{"compound": "hexagonal Ni2In", "system": "at p = 2.5 GPa", "method": "optB88-vdW", "remark": "doubtful", "N(E) within ~0.2 eV of EF [states/eV per atom]": 0.637}
{"compound": "tungsten", "space_group": "Im-3m, cubic", "method": "LDA", "N(E) within ~0.2 eV of EF [states/eV per atom]": 0.461, "mean carrier speed at the Fermi energy [10⁵ m/s]": 8.326, "VRH shear modulus G [GPa]": 163.2, "polycrystalline Young's modulus (Hill) [GPa]": 422.8, "elastic stiffness constant C11 [GPa]": 581.5, "elastic stiffness constant C12 [GPa]": 226.1, "observed": "shear modulus 151.4 GPa (single crystal, maximum over crystal directions), Young's modulus 407 GPa (bcc, 298 K), C11 523.3 GPa (single crystal, 298 K), C12 205 GPa (bcc)"}
{"compound": "Pd3AuCu4", "space_group": "Pmm2, orthorhombic", "method": "r²SCAN", "remark": "doubtful: the k-mesh, or the interpolation on it, may be too coarse", "N(E) within ~0.2 eV of EF [states/eV per atom]": 0.359}
{"compound": "GeSi3C", "space_group": "R3m, rhombohedral", "system": "biaxially strained by +2.4% in the (0001) plane", "method": "GFN1-xTB (tight binding)", "N(E) within ~0.2 eV of EF [states/eV per atom]": 0.077, "elastic strain energy [meV/atom]": 11.04, "mean in-plane normal stress in the tension-positive convention [GPa]": 4.010}
{"compound": "zirconium nitride", "space_group": "P6_3/mmc, hexagonal", "method": "AM05", "N(E) within ~0.2 eV of EF [states/eV per atom]": 0.260}
{"compound": "PdReS4", "space_group": "P2/m, monoclinic", "system": "same cell size and shape as PtReS4", "method": "r²SCAN+rVV10", "N(E) within ~0.2 eV of EF [states/eV per atom]": 0.562}
{"compound": "NaAs", "space_group": "P4/mmm", "system": "on the lattice of NaSb", "method": "LDA+SOC", "N(E) within ~0.2 eV of EF [states/eV per atom]": 0.452, "mean carrier speed at the Fermi energy [10⁵ m/s]": 7.878}
{"compound": "InVCSn", "space_group": "P3m1, trigonal", "system": "at p = 1 GPa", "method": "PBE", "N(E) within ~0.2 eV of EF [states/eV per atom]": 0.632, "electron spin polarization in an energy window around EF [%]": 35.48, "highest spin magnetic moment among all atomic sites [μ_B]": 0.351}
{"compound": "TaSi3C2Ge2", "space_group": "P3m1, trigonal", "method": "RPBE", "N(E) within ~0.2 eV of EF [states/eV per atom]": 0.363}
{"compound": "Ti4Al2CN", "space_group": "P-3m1", "system": "-0.5% uniaxial strain along [1-100]", "method": "PBEsol", "N(E) within ~0.2 eV of EF [states/eV per atom]": 0.450, "elastic strain energy [meV/atom]": 0.304, "applied uniaxial stress (σ > 0 for tension) [GPa]": -1.402}
{"compound": "CdZnAsF", "space_group": "P-6m2", "system": "at 6 GPa", "method": "PBEsol", "N(E) within ~0.2 eV of EF [states/eV per atom]": 0.127}
{"compound": "MoVS4", "system": "2D sheet, in-plane uniaxial ε = +0.8%, ⊥ shortest lattice translation", "method": "PBEsol", "N(E) within ~0.2 eV of EF [states/eV per atom]": 0.526, "elastic strain energy [meV/atom]": 0.597, "uniaxial membrane stress (negative in compression) [N/m]": 0.857}